Simulation summary

formula, symmetry, functional, result
Nb1 Ru2 Zr1, P4/mmm, r2SCAN, site-projected magnetic moment of Zr -0.03 Bohr magnetons; site-projected magnetic moment of Ru 0.21 Bohr magnetons
V6AlP, Pm-3, r2SCAN, site-projected magnetic moment of V 0.14 Bohr magnetons
Ge1 Pu1 S4 Tl1, P-1, r2SCAN+rVV10, site-projected magnetic moment of Pu 4.76 Bohr magnetons
Co1 Mn3 Ti2, R-3m, r2SCAN, site-projected magnetic moment of Ti -1.24 Bohr magnetons; site-projected magnetic moment of Mn 3.03 Bohr magnetons; site-projected magnetic moment of Co 1.49 Bohr magnetons
Bi4 Te7 V1, P-3m1, r2SCAN+rVV10, site-projected magnetic moment of V 2.71 Bohr magnetons
Al1 Co1 La4, F-43m, r2SCAN, site-projected magnetic moment of Co 0.41 Bohr magnetons
Mn1 Rh5 Se8, F-43m, r2SCAN, site-projected magnetic moment of Mn 3.97 Bohr magnetons
B3 Ir1 U1, P63/mmc, r2SCAN, site-projected magnetic moment of U 1.28 Bohr magnetons; site-projected magnetic moment of Ir 0.06 Bohr magnetons
Am1 F6 Zr1, Cmme, r2SCAN, site-projected magnetic moment of Am 6.32 Bohr magnetons
Br8 Li3 Mn2, C2/m, r2SCAN+U+rVV10, site-projected magnetic moment of Mn 4.26 Bohr magnetons
Cu1 Eu1 H4 K1, P21/m, r2SCAN, site-projected magnetic moment of Eu 6.70 Bohr magnetons
sillenite Bi12CoO20, -, r2SCAN+U, site-projected magnetic moment of Co 2.98 Bohr magnetons